{"formula": "InGaZnO4 (amorphous)", "case": "O atom (bonded to 2 In, 1 Ga and 1 Zn; 3.26 Å from the defect) at interstitial H (charge +1; as a hydroxyl; nearest metals Zn at 2.5 Å, Ga at 2.5 Å, In at 2.6 Å, In at 3.4 Å and In at 3.4 Å)", "xc": "DFT-r2SCAN", "remark": "not checked against measurements; a learned potential made the glass; without the cell's charged background, about 0.2 eV higher per unit of positive charge; with the core hole its sign may differ", "initial-state ΔBE(O 1s) vs. the O mean in the defect-free film [eV]": 0.17, "initial-state O 1s core-level shift (CLS) from the same atom's binding energy in the pristine structure [eV]": 0.01}
{"formula": "non-crystalline SiO2 with 4.1 surface OH groups per square nanometer", "case": "reaction O-H* + HfCp(OMe)3 → O-Hf(C5H5)(OMe)2* + MeOH (HfCp(OMe)3 = (cyclopentadienyl)trimethoxohafnium) at a full inhibitor layer of (dimethylamino)trimethylsilane (bound by SiMe3(NMe2) + H* → SiC3H9* + C2H7N; 2.8 per nm²), 1.45 nm² cell", "xc": "r²SCAN+rVV10", "remark": "not checked against measurements; one patch of a glass that a learned potential made; the slab has a lower form", "apparent activation energy relative to the separated reactants [eV]": 0.58, "activation energy from the adsorbed state [eV]": 1.32, "increase in TS energy caused by the inhibitor, relative to the uninhibited surface, each at its best site [eV]": 1.72, "reaction energy before product desorption, relative to the separated reactants [eV]": 0.47, "ΔE_r for non-interacting reactants going to non-interacting products [eV]": 0.79}